Formula & Space group & System & Method & Total spin-up minus spin-down population of the C atoms [electrons] & Total spin-up minus spin-down population of the N atoms [electrons] & Total spin-up minus spin-down population of the Si atoms [electrons] \\
\hline
4H-SiC & P63mc & N on C's site next to a vacancy of Si, 4H polytype, charge -1, spin 1, on the hexagonal site of C and the quasi-cubic site of Si, about Cs symmetry & HSE06 hybrid DFT & 1.90 & 0.00 & 0.10 \\